First-principles data

SrSc2Se4 (Cmcm, #63)
functional: r2SCAN+rVV10
electron DOS effective mass: 0.67 m_e
effective density of states in the conduction band at room temperature: 1.4e+19 cm⁻³
energy difference between the first and second conduction bands: 0.13 eV
hole effective mass m_h*: 0.72 m_e
DOS effective mass m*_DOS (holes): 0.81 m_e
effective density of states in the valence band at room temperature: 1.8e+19 cm⁻³